Task: estimate the DFT-PBEsol result for the neutral V(N) defect in Zr6NO in P-31c (simulation box of 32 atoms).
Answer: electronic density of states near the Fermi level (within about 0.4 eV) 0.721 states/eV per atom

Task: estimate the vdW-DF3-opt2 result for the Ag(Al) defect in Ta4AlC3 in P6_3/mmc (25% Ag-doped).
Answer: electronic density of states near the Fermi level (within about 0.4 eV) 0.321 states/eV per atom